Calculated properties

GLLB-SC gives tetragonal PTO (space group P4mm, No. 99) (-1.5% strain applied along the [110] axis) (remark: doubtful) a conduction-band effective mass of 1.27 m_e. PET-OMat-S (machine-learned potential) predicts that AgPd2Au (space group Cmmm) has a heat of formation of -0.03 eV atom⁻¹.